Q: What does HSE06 on r²SCAN geometries give for an O atom (bonded to 1 In, 1 Ga and 2 Zn; 3.56 Å from the defect) at interstitial H (charge +1; as a hydroxyl; nearest metals Ga at 2.4 Å, Zn at 2.8 Å, In at 2.8 Å, In at 3.4 Å and In at 3.5 Å) in amorphous In-Ga-Zn-O (In:Ga:Zn = 2:3:1) (remark: such values missed their lab check; a learned potential made the glass)?
A: The quadrupole coupling C_Q of ¹⁷O is -4.48 MHz.

Task: estimate the ωB97M-V/SMD//B3LYP-D4 result for the solution-phase reaction H₂O + GaCl₂(PH₂)(H₂O) → PH₃ + GaCl₂(OH)(H₂O) (solvent: water) (in pure water, 1 M undissociated molecules, continuum solvation only) (remark: checked against only a few measurements).
Answer: Gibbs energy of reaction at 25 °C -11.9 kJ/mol and electronic energy of reaction 4.7 kJ/mol

Task: estimate the LAK ΔSCF on r²SCAN geometries result for an O atom (of a hydroxyl; neighbours Ga at 1.97 Å (which has 4 O), In at 2.14 Å (5 O), Zn at 2.47 Å (4 O); H at 0.981 Å; 0.98 Å from the defect) at interstitial H (charge +1; as a hydroxyl; nearest metals Ga at 2.4 Å, In at 2.7 Å, Zn at 2.9 Å, In at 2.9 Å and Zn at 3.2 Å) in amorphous InGaZnO4 of low density (4.75 g/cm³) (remark: a learned potential made the glass; without the cell's charged background, about 0.2 eV higher per unit of positive charge).
Answer: core-level O 1s binding-energy shift (relative to its element's mean in the defect-free film) 2.19 eV

Task: estimate the DFT-r2SCAN result for an O atom (bonded to 1 In and 3 Zn; 3.27 Å from the defect) at interstitial H (charge -1; as a hydroxyl; nearest metals Zn at 2.4 Å, Zn at 2.6 Å, Zn at 2.6 Å, Ga at 2.7 Å and In at 2.7 Å) in amorphous In-Ga-Zn oxide (In:Ga:Zn = 1:1:4) (remark: not checked against measurements; a learned potential made the glass; the structure isn't a minimum in HSE06; it may ionize in a larger cell; metals trap two of the electrons, and in HSE06 such forms are almost never as stable as charge +1; without the cell's charged background, about 0.2 eV higher per unit of positive charge; with the core hole its sign may differ).
Answer: initial-state O 1s binding-energy shift (relative to its element's mean in the defect-free film) -0.35 eV and initial-state O 1s binding-energy shift (relative to the same atom without the defect) -0.69 eV

Q: What does DFT-r2SCAN give for a free-standing 0.83 nm diameter [100] nanowire of TiN (Fm-3m) (24 atoms per repeat, as Ti12N12, 300 K, current along the wire) (remark: not checked against measurements)?
A: The ballistic conductance (Fermi level shifted by -0.2 eV) is 6.86 G₀, the ballistic conductance (Fermi level shifted by -0.1 eV) is 7.49 G₀, the ballistic conductance (Fermi level shifted by +0.1 eV) is 7.99 G₀ and the ballistic conductance (Fermi level shifted by +0.2 eV) is 7.96 G₀.

Q: What does rev-vdW-DF2 give for germanium atom replacing molybdenum in a free-standing 2H-MoTe₂ monolayer (remark: a lower bound, as the guest's own compounds aren't counted; not checked against measurements)?
A: The formation energy when neutral (Mo-rich, with Ge from diamond-structure Ge) is 3.05 eV and the formation energy when neutral (Te-rich, with Ge from diamond-structure Ge) is 2.52 eV.

Q: What does binary-encounter-Bethe (BEB) theory on Hartree-Fock orbitals with an ωB97M-V threshold give for gaseous Hf(CH2Ph)Cl3 (name: (benzyl)trichlorohafnium) (remark: not checked against measurements; Hartree-Fock's electronic state may differ from DFT's)?
A: The electron-impact ionization rate coefficient (Maxwellian electrons, kT = 2 eV) is 6.6e-16 m³/s, the electron-impact ionization rate coefficient (Maxwellian electrons, kT = 3 eV) is 5.3e-15 m³/s, the electron-impact ionization rate coefficient (Maxwellian electrons, kT = 5 eV) is 3.5e-14 m³/s and the electron-impact ionization rate coefficient (Maxwellian electrons, kT = 10 eV) is 1.8e-13 m³/s.

Task: estimate the r²SCAN+rVV10 result for bis(ethylcyclopentadienyl)ruthenium adsorbed on a full inhibitor layer of trichloro(propyl)silane (bound by Si(nPr)Cl3 + H* → SiC3H7Cl2* + HCl; 2.6 per nm²) on amorphous Si₃N₄ with 4.3 NH₂ and 4.3 NH per 100 Å² of surface (1.16 nm² supercell) (remark: not checked against measurements; one patch of a glass that a learned potential made; the slab has a lower form).
Answer: molecular adsorption energy (negative if bound) -0.85 eV